First-principles data

DFT (LDA) run on Mo3C2 (space group Pmn21) finished: inverse absorption coefficient α⁻¹ at 30.4 nm from time-dependent density functional theory = 7.5 nm, inverse absorption coefficient α⁻¹ at 58.4 nm from time-dependent density functional theory = 5.8 nm, R(30.4 nm) from TDDFT = 2.56 %, R(58.4 nm) from TDDFT = 32.4 %
DFT-r2SCAN run on Ir2Rh3Sc (space group R-3m) finished: average C_abs/V of a small sphere in water (λ = 700–1350 nm) = 2.3 μm² per μm³, average C_abs/V of a small sphere in water (λ = 400–700 nm) = 12.3 μm² per μm³
r2SCAN+rVV10 run on TlTe3 (space group Cmcm) finished: calculated bandgap energy = 0.00 eV
DFT-r2SCAN run on LaPtPb (space group P-62m) finished: average volume per atom = 25.1 Å3/atom